DFT results

Within time-dependent r²SCAN, ThCr2Si2-type Ir2Si2Y is found to have a main peak of electron energy loss by TDDFT of 20.9 eV.
hexagonal BCaPt2 (P6222) was studied in DFT (r2SCAN), where its formation energy equals -0.88 eV per atom.
Within hybrid DFT (HSE06), monoclinic sulfur hexafluoride is found to have a calculated least direct gap of 9.24 eV.
Within hybrid DFT (HSE06), cubic ytterbium(II) bromide (Fm-3m) is found to have a calculated least direct gap of 3.24 eV and a calculated band gap with spin-orbit coupling of 2.59 eV.
Within DFT (r2SCAN), hexagonal AgNiTh (P-62m) is found to have a shear modulus of 33 GPa and a Young's modulus of 90 GPa.
tetragonal Si2Tc2Th (I4/mmm) was studied in DFT (r2SCAN), where its shear modulus equals 34 GPa and its Young's modulus equals 94 GPa.
Within the bands' velocities (r²SCAN, with PBEsol's spin-orbit correction), tetragonal Au2CaSi2 (I4/mmm) is found to have a plasma energy in r2SCAN, with any correction for spin-orbit coupling of 5.53 eV.
Within self-consistent phonons (a learned potential corrected by r²SCAN, on DFT's structure as the potential relaxed it when warm), Y2Tc3Os (P63/mmc) (temperature: 300) is found to have a lowest static frequency in the superlattice at 300 K by SCPH in a potential corrected to r2SCAN of -1 cm⁻¹, a static frequency of the softest mode that doubles the cell at 300 K by SCPH in a potential corrected to r2SCAN of 38 cm⁻¹, a static frequency of the lowest optical mode at Γ at 300 K by SCPH in a potential corrected to r2SCAN of 63 cm⁻¹, an anharmonicity σ, with zero-point motion, at 300 K by SCPH in a potential corrected to r2SCAN of 0.27, a volume at 300 K by SCPH in a potential corrected to r2SCAN of 18.32 Å³ per atom and a vibrational free energy at 300 K by SCPH in a potential corrected to r2SCAN of -33.5 meV per atom.
monoclinic CaLiMgN3Si (C2/m) was studied in r²SCAN with the gap of HSE06, with independent particles, where its highest principal refractive index at 532 nm equals 2.13.
The (001) face of orthorhombic Fe2MnSn3 (Cmmm) was studied in DFT (r2SCAN), where its surface energy equals 1.01 J/m².
Within Boltzmann equation in the hybrid HSE06, orthorhombic nickel germanate (Pnma) is found to have a share of the lattice thermal conductivity that is tunnelling between modes at 300 K by the Boltzmann equation in HSE06 of 4.49 % and a mean width of the phonons, as a share of their frequency, at 300 K by the Boltzmann equation in HSE06 of 1.74 %.
InO(OH) (Pmn21) was studied in phonons at Γ and the response to a field (r²SCAN), where its static permittivity, as AMSET was given it equals 10.3 and its polar phonon's effective energy equals 66 meV.